Computed values

| crystal | space group | functional | remark | highest Γ-point phonon frequency [cm-1] |
|---|---|---|---|---|
| Ni3AuZn | C2/c | PET-OMat-S (machine-learned potential) | without LO-TO splitting | 247 |